DFT results

SevenNet-0 (machine-learned potential) predicts that the (010) surface of In5P4Sb [Cm] (6.4 Å film) has a surface energy of 0.4 J/m2.